With DFT (r2SCAN), we obtain for braggite PdPt3S4 (temperature: 300) a largest principal value of the r2SCAN BTE lattice thermal conductivity tensor at 300 K of 28.31 W/m-K, a mean κ_lat at 300 K with no phonon–isotope scattering (r2SCAN phonon BTE) of 29.30 W/m-K, a four-phonon scattering fraction for heat-carrying modes at 300 K from the Boltzmann transport equation with r2SCAN of 14.4 %, a phonon mean free path at which the normalized cumulative κL reaches 0.5 (BTE with r2SCAN, T = 300 K) of 170.6 nm, a lattice thermal conductivity along the a axis at 300 K from the Boltzmann transport equation with r2SCAN of 28.31 W/m-K and a κL along b at 300 K (r2SCAN, phonon BTE) of 28.31 W/m-K.
With DFT (r2SCAN), we obtain for Li2BeGeS4 in I-4, #82 (temperature: 300) a largest principal value of the r2SCAN BTE lattice thermal conductivity tensor at 300 K of 17.02 W/m-K, a mean κ_lat at 300 K with no phonon–isotope scattering (r2SCAN phonon BTE) of 15.26 W/m-K, a four-phonon scattering fraction for heat-carrying modes at 300 K from the Boltzmann transport equation with r2SCAN of 7.6 %, a phonon mean free path at which the normalized cumulative κL reaches 0.5 (BTE with r2SCAN, T = 300 K) of 93.6 nm, a lattice thermal conductivity along the a axis at 300 K from the Boltzmann transport equation with r2SCAN of 13.43 W/m-K and a κL along b at 300 K (r2SCAN, phonon BTE) of 13.43 W/m-K.
With DFT (r2SCAN), we obtain for PdPtS2 in Pmmm, #47 (temperature: 300) a largest principal value of the r2SCAN BTE lattice thermal conductivity tensor at 300 K of 71.34 W/m-K, a mean κ_lat at 300 K with no phonon–isotope scattering (r2SCAN phonon BTE) of 57.38 W/m-K, a four-phonon scattering fraction for heat-carrying modes at 300 K from the Boltzmann transport equation with r2SCAN of 9.0 %, a phonon mean free path at which the normalized cumulative κL reaches 0.5 (BTE with r2SCAN, T = 300 K) of 161.6 nm, a lattice thermal conductivity along the a axis at 300 K from the Boltzmann transport equation with r2SCAN of 71.34 W/m-K and a κL along b at 300 K (r2SCAN, phonon BTE) of 43.58 W/m-K.
Calculations on Na2TaNbO4 in P-3m1, #164 (temperature: 300) with DFT (r2SCAN) yield a largest principal value of the r2SCAN BTE lattice thermal conductivity tensor at 300 K of 46.26 W/m-K, a mean κ_lat at 300 K with no phonon–isotope scattering (r2SCAN phonon BTE) of 32.05 W/m-K, a four-phonon scattering fraction for heat-carrying modes at 300 K from the Boltzmann transport equation with r2SCAN of 4.0 %, a phonon mean free path at which the normalized cumulative κL reaches 0.5 (BTE with r2SCAN, T = 300 K) of 54.8 nm, a lattice thermal conductivity along the a axis at 300 K from the Boltzmann transport equation with r2SCAN of 46.26 W/m-K and a κL along b at 300 K (r2SCAN, phonon BTE) of 46.26 W/m-K.
With r²SCAN+rVV10, we obtain for ScBr3 in R-3, #148 a largest principal value of the r2SCAN BTE lattice thermal conductivity tensor at 300 K of 2.35 W/m-K.
Calculations on CsGaP2 in Cmme, #67 with DFT (r2SCAN) yield a largest principal value of the r2SCAN BTE lattice thermal conductivity tensor at 300 K of 2.41 W/m-K.
With DFT (r2SCAN), we obtain for Rb6Cr7Te10 in Amm2, #38 (temperature: 300) (remark: without scattering by spins) a largest principal value of the r2SCAN BTE lattice thermal conductivity tensor at 300 K of 0.34 W/m-K, a mean κ_lat at 300 K with no phonon–isotope scattering (r2SCAN phonon BTE) of 0.29 W/m-K, a lattice thermal conductivity along the a axis at 300 K from the Boltzmann transport equation with r2SCAN of 0.32 W/m-K, a κL along b at 300 K (r2SCAN, phonon BTE) of 0.19 W/m-K and a r2SCAN BTE lattice thermal conductivity along c at 300 K of 0.34 W/m-K.
Calculations on MgAlSiP3 in Cm, #8 (temperature: 300) with DFT (r2SCAN) yield a largest principal value of the r2SCAN BTE lattice thermal conductivity tensor at 300 K of 42.78 W/m-K, a mean κ_lat at 300 K with no phonon–isotope scattering (r2SCAN phonon BTE) of 36.52 W/m-K, a four-phonon scattering fraction for heat-carrying modes at 300 K from the Boltzmann transport equation with r2SCAN of 6.9 %, a phonon mean free path at which the normalized cumulative κL reaches 0.5 (BTE with r2SCAN, T = 300 K) of 154.8 nm, a lattice thermal conductivity along the a axis at 300 K from the Boltzmann transport equation with r2SCAN of 33.49 W/m-K and a κL along b at 300 K (r2SCAN, phonon BTE) of 42.78 W/m-K.